Computed values

Within HSE06-D3(BJ)//r2SCAN+rVV10 with a CCSD(T) cluster correction, the etch step (*Si)3SiF + HCl(g) → (*Si)2SiClF + *SiH (HCl breaking the Si-Si back bond) on (111) surface of silicon with every outermost atom terminated by a single fluorine atom (A_cell = 1.15 nm²) (remark: r2SCAN+rVV10 missed its lab check on barriers) is found to have an activation energy from the adsorbed state of 2.22 eV, a TS energy relative to isolated reactants of 2.13 eV, a reverse activation barrier of 2.16 eV and an overall E_a (max. rise from any state to a later state) of 2.22 eV.